Simulation summary

| Compound | Symmetry | Functional | Remark | Magnetic moment [μ_B/atom] |
|---|---|---|---|---|
| Y₆Ca₂SbSe₇ | Fm-3m | DFT-r2SCAN | - | 0.00 |
| ZnMgSe₂ | R3m | r2SCAN+rVV10 | - | 0.00 |
| NpLa₂O₄S | P4/mmm | r2SCAN+U | the magnetic order is undecided | 0.38 |
| Ga₂OF₄ | P2₁/c | DFT-r2SCAN | - | 0.00 |
| In₃AsP₂ | Imm2 | r2SCANh | - | 0.00 |
| Bi₄Cd | P2₁/c | r2SCAN+rVV10 | - | 0.00 |
| SrRaGe | Pnma | DFT-r2SCAN | - | 0.00 |
| PbLa₂Se | I4₁/amd | r2SCAN+rVV10 | - | 0.00 |
| SrAg2SiS4 | I-42m | DFT-r2SCAN | - | 0.00 |
| tin(II) bromide iodide | Pnma | DFT-r2SCAN | - | 0.00 |
| SiPF7 | P213 | DFT-r2SCAN | - | 0.00 |
| Nb₂Zr₂C₃O | R-3m | DFT-r2SCAN | - | 0.00 |
| silicon monophosphide | P-6c2 | r2SCAN+rVV10 | - | 0.00 |
| NbTaN₂ | P3m1 | DFT-r2SCAN | - | 0.00 |
| Sn₃TiO₅ | R3 | r2SCAN+rVV10 | - | 0.00 |
| RuMgGdB₆ | Pmma | DFT-r2SCAN | the magnetic order is undecided | 0.77 |
| Ga₃ScO₆ | R3 | DFT-r2SCAN | - | 0.00 |
| Lu₂Sc₂SiBiTe₂ | C2/m | DFT-r2SCAN | - | 0.00 |
| Al₃ZnSiN₅ | P222₁ | DFT-r2SCAN | - | 0.00 |
| AlV₂TiC₂ | P6₃/mmc | DFT-r2SCAN | - | 0.00 |
| Ga3SiAs3 | R3 | DFT-r2SCAN | - | 0.00 |
| Ga₂AgAsP₄ | I-42m | HSE06+D3 | - | 0.00 |
| Rb2TlP7 | Cc | r2SCAN+rVV10 | - | 0.00 |
| AlRu₂Fe₂Si₃ | Pn-3m | DFT-r2SCAN | - | 0.00 |